Calculated properties

Calculations on a freestanding (011)-oriented ZrO2 thin film 8 cation layers thick, cut from the ferroelectric orthorhombic Pca2_1 phase (polar axis c, with 1 H2O taken up on each face per 38 Å² cell) with r²SCAN+rVV10 (remark: not checked against measurements; it may have no barrier to the lower form; only metastable) yield an effective coordination number in cation layer 1 (counted from the polarization's positive face) of 5.8, an effective coordination number in cation layer 2 (counted from the polarization's positive face) of 6.9, an effective coordination number in cation layer 3 (counted from the polarization's positive face) of 6.3, an effective coordination number in cation layer 4 (counted from the polarization's positive face) of 6.4, an effective coordination number in cation layer 5 (counted from the polarization's positive face) of 6.3 and an effective coordination number in cation layer 6 (counted from the polarization's positive face) of 6.6.
Calculations on a free-standing (-111) slab of monoclinic (P21/c) HfO2 with 5 cation layers (1×2 cell, bare) with r²SCAN+rVV10 (remark: not checked against measurements) yield an effective coordination number in cation layer 1 (counted from the surface, mean of both faces) of 5.8, an effective coordination number in cation layer 2 (counted from the surface, mean of both faces) of 6.8 and an effective coordination number in cation layer 3 (counted from the surface, mean of both faces) of 6.7.
With r²SCAN+rVV10, we obtain for a freestanding (111)-oriented Hf0.5Zr0.5O2 thin film 8 cation layers thick, cut from the ferroelectric orthorhombic Pca2_1 phase (polar axis c, Hf and Zr in alternate planes, with 1 × (F⁻ added on the positive face and O replaced by F on the negative face) per 45 Å² cell) (remark: not checked against measurements) an effective coordination number in cation layer 1 (counted from the polarization's positive face) of 5.8, an effective coordination number in cation layer 2 (counted from the polarization's positive face) of 6.7, an effective coordination number in cation layer 3 (counted from the polarization's positive face) of 6.8, an effective coordination number in cation layer 4 (counted from the polarization's positive face) of 6.8, an effective coordination number in cation layer 5 (counted from the polarization's positive face) of 6.8 and an effective coordination number in cation layer 6 (counted from the polarization's positive face) of 6.8.